DFT results

compound  space group  functional  result
In2WN4  I-42d, no. 122  r²SCAN  volume per atom 15.2 Å3/atom
GeSbSe4  C2/c, no. 15  r2SCAN+rVV10  magnetization M 0.00 μ_B/atom
Mo2OBr2  C2/m, no. 12  r2SCAN+U+rVV10  formation energy from the elements -0.78 eV/atom
SnNbF6  Cmce  HSE06+D3  calculated band gap 3.71 eV